Calculated properties

Crystal, Space group, Theory, Result
tetragonal RbK2TaTe4, "I-42m, tetragonal", r2SCAN+rVV10, mean Bader atomic volume of rubidium 29.9 Å3; mean Bader atomic volume of potassium 23.8 Å3; mean Bader atomic volume of tantalum 18.8 Å3; mean Bader atomic volume of tellurium 54.1 Å3
tetragonal FePt6Al, "P4/mmm, tetragonal", r2SCAN, mean Bader atomic volume of iron 9.5 Å3; mean Bader atomic volume of platinum 17.1 Å3; mean Bader atomic volume of aluminum 5.1 Å3
MgCrSi2O6, P21/c, r2SCAN+U, mean Bader atomic volume of magnesium 5.0 Å3; mean Bader atomic volume of chromium 10.1 Å3; mean Bader atomic volume of silicon 2.8 Å3; mean Bader atomic volume of oxygen 14.9 Å3
Pt, P63/mmc, r2SCAN, mean Bader atomic volume of platinum 15.3 Å3